Computed values

Crystal; Space group; Theory; Co 3d partial density of states at the Fermi level per eV per Co atom; Ru 4d partial density of states at the Fermi level per eV per Ru atom; Sb 5s partial density of states at the Fermi level per eV per Sb atom; Sb 5p partial density of states at the Fermi level per eV per Sb atom
CoRuSb6; C2/m, monoclinic; r2SCAN; 0.56; 1.01; 0.019; 0.54